Computed values

* hexagonal ZrSiC2 (space group P6_3mc): GLLB-SC average electron effective mass 0.54 m0
* half-Heusler ScNiSb, Va(Sb) (q = 0), 48-atom host supercell: DFT (PBEsol) (remark: doubtful) total spin moment m_s of the cell 0.325 μ_B, largest on-site spin moment 0.015 μ_B
* aluminum arsenide, film with its surfaces parallel to the (110) planes, thickness ~12 Å, P replacing the outermost As atoms: PBE0@PBE calculated smallest direct gap 2.890 eV
* orthorhombic SrBiO2Cl (space group Cmcm), (100) facet, 11.4 Å thin film: r2SCAN meta-GGA IP 6.15 eV